Computed values

LiSr4Pt6AlF36 (space group P1, No. 1) by r²SCAN -> shear modulus μ 14 GPa, elastic modulus 34 GPa